Computed values

| crystal | symmetry | case | theory | remark | result |
|---|---|---|---|---|---|
| MoSe4W | Pmma | - | rev-vdW-DF2 | - | volume 21 Å³/atom |
| V2RuSi | F-43m | - | DFT (r2SCAN) | - | net magnetic moment 0.5 μB/atom |
| FeTe | P63/mmc | j: 1.2, double counting: fixed, bands: r2scan, kelvin: 600 | r2SCAN+DMFT at 600 K with J = 1.2 eV and a fixed double counting, paramagnetic, with an assumed rate for phonons | - | paramagnet's resistivity at 600 K by DMFT 166 μΩ cm; paramagnet's Seebeck coefficient at 600 K by DMFT 0.0 μV/K |
| Sn4AsSe3 | R-3m | - | DFT (PBEsol) | - | formation energy -0.3 eV/atom |
| Cu7Ni2Te12 | P-31m | - | r2SCAN+rVV10 | - | shear modulus 24 GPa; Young's modulus 65 GPa |
| BiLaNi | F-43m | temperature: 300 | derived from AMSET without the carriers' screening of phonons (r2SCAN's bands fitted to HSE06's, with spin-orbit coupling), and from the phonons' Boltzmann equation (r2SCAN) | - | peak figure of merit with electrons at 900 K for the lattice scaled from 300 K 2.74 |
| Cu3O19Pa7 | C2 | - | r2SCAN+U | - | net magnetic moment 0.0 μB/atom |
| Mg3MnO4 | Pm-3m | temperature: 300 | r2SCAN+U | without scattering by spins | lattice thermal conductivity in its best direction at 300 K by the Boltzmann equation in r2SCAN+U 23.96 W/(m K); mean lattice thermal conductivity with one isotope of each element at 300 K by the Boltzmann equation in r2SCAN+U 24.60 W/(m K); lattice thermal conductivity along a at 300 K by the Boltzmann equation in r2SCAN+U 23.96 W/(m K); lattice thermal conductivity along b at 300 K by the Boltzmann equation in r2SCAN+U 23.96 W/(m K); lattice thermal conductivity along c at 300 K by the Boltzmann equation in r2SCAN+U 23.96 W/(m K) |